DFT results

Within MACE-MPA-0 (machine-learned potential), AlBN2 (No. 115) (remark: doubtful: the cell and its end members may not have kept one structure) is found to have a ΔH_mix relative to BN (F-43m) and AlN (F-43m) of 342.1 meV/atom.